Calculated properties

Au2 Ga1 Zr1, (110) film, approximately 9 Å thick, with Cu on the outermost Au sites | DFT-PBEsol | N(E) within ~0.2 eV of EF 0.593 states/eV per atom
C1 Cr2 Pd2 in #166 | DFT-HSE06 | N(E) within ~0.2 eV of EF 0.674 states/eV per atom
Bi1 Ca2 Pd2 in #127, (100) surface, film thickness 3.9 Å | rev-vdW-DF2 | N(E) within ~0.2 eV of EF 0.526 states/eV per atom
Cu7 Ga1 Si2 in #139, (100) surface, film thickness 4.0 Å | BEEF-vdW | N(E) within ~0.2 eV of EF 0.341 states/eV per atom
rocksalt ThC, (001) surface, film thickness 10.6 Å | DFT-HSE06 | N(E) within ~0.2 eV of EF 0.188 states/eV per atom
Au1 Pt2 Sr6 in #162 | DFT-HSE06 | N(E) within ~0.2 eV of EF 0.439 states/eV per atom
Y3Ru2Au in P4/mmm, (110) surface, 7.2 Å film | DFT-PBEsol | N(E) within ~0.2 eV of EF 1.071 states/eV per atom
Hf3Mo2Pd in Cmmm, (010) surface, 6.9 Å film | DFT-r2SCAN | N(E) within ~0.2 eV of EF 1.030 states/eV per atom
PdTeSe in P21/m, (010) surface, 5.9 Å film | HSE12s | N(E) within ~0.2 eV of EF 0.346 states/eV per atom
Co2 Ga2 Y1 in #129 | TM | N(E) within ~0.2 eV of EF 0.669 states/eV per atom
Au1 Cu1 Si1 in #216, (110) surface, film thickness 6.1 Å | DFT (LDA) | N(E) within ~0.2 eV of EF 0.420 states/eV per atom
Pt2 Ta1, (001) film, ~8 Å thick ({11-20} of the parent hexagonal lattice), outermost Ta replaced by Al | DFT-PBEsol | N(E) within ~0.2 eV of EF 0.599 states/eV per atom
Ag4 Cu3 in #12 | vdW-DF-cx | N(E) within ~0.2 eV of EF 0.274 states/eV per atom
In2AlAs3 in P-3m1, (10-10) surface, 13.6 Å film | DFT-PBEsol | N(E) within ~0.2 eV of EF 0.312 states/eV per atom
Cu1 Ge2 Hf1 in #129, (100) surface, film thickness 5.6 Å | DFT-HSE06 | N(E) within ~0.2 eV of EF 0.484 states/eV per atom
Y3Co in Pnma, (001) surface, 6.2 Å film | r²SCAN+rVV10 | N(E) within ~0.2 eV of EF 1.171 states/eV per atom